pyrite-type zinc diselenide / DFT (r2SCAN) / rigidity modulus: 30 GPa / Young modulus: 79 GPa
Cs2NaYCl6 (space group Fm-3m) / r2SCAN+rVV10 / rigidity modulus: 14 GPa / Young modulus: 36 GPa
SnCaBa (space group Pnma, #62) / DFT (r2SCAN) / rigidity modulus: 20 GPa / Young modulus: 48 GPa
Y2PtSi2 (space group C2/m) / DFT (r2SCAN) / rigidity modulus: 64 GPa / Young modulus: 162 GPa
FeMoSi (space group Pnma, #62) / DFT (r2SCAN) / rigidity modulus: 101 GPa / Young modulus: 260 GPa
LiRbS (space group P4/nmm, #129) / DFT (r2SCAN) / rigidity modulus: 16 GPa / Young modulus: 41 GPa
BeGeAs2 (space group I-42d) / DFT (r2SCAN) / rigidity modulus: 58 GPa / Young modulus: 140 GPa
Hf₃GeN (space group Cmcm, #63) / DFT (r2SCAN) / rigidity modulus: 102 GPa / Young modulus: 259 GPa